DFT results

When Mo solute at the (21-31) twin boundary in hexagonal close-packed Ru (1 solute atom per 0.93 nm²) is calculated with r2SCAN meta-GGA (remark: not checked against measurements; the host has moments that may be an artifact), the surface binding energy of the solute relative to a substitutional site in bulk Ru, negative for binding, for the site inherited from the cleaved boundary is -0.11 eV.